Calculated properties

HSE06 run on GeSSe [P3m1], two-dimensional crystal, 2 layers (remark: doubtful: the step to a band edge, which was taken from another method's bands, may not hold here) finished: calculated direct gap Eg,dir = 1.186 eV
HSE06@PBE run on (11-20) SnGeSeTe surface [R3m], 8.4 Å film finished: calculated direct gap Eg,dir = 1.099 eV
LDA run on (11-20) Bi2Mg2Ca surface [P-3m1], 7.2 Å film finished: calculated direct gap Eg,dir = 0.369 eV
HSE06 run on SiS2 [P21/c], sheet, 3 layers finished: calculated direct gap Eg,dir = 4.317 eV
r²SCAN run on CdSe, (10-10) film, about 11 Å thick, with Te for the outermost Se finished: calculated direct gap Eg,dir = 1.114 eV
HSE06 run on (11-20) 2H-silver cobalt oxide surface, 7.1 Å film finished: calculated direct gap Eg,dir = 1.855 eV
PBE+D4 run on (11-20) Cd2BaSb2 surface [P-3m1], 9.7 Å film finished: calculated direct gap Eg,dir = 0.680 eV
HSE06 run on (100) GeSi2 surface [C2/m], 17.5 Å film, hydrogen-capped finished: calculated direct gap Eg,dir = 1.524 eV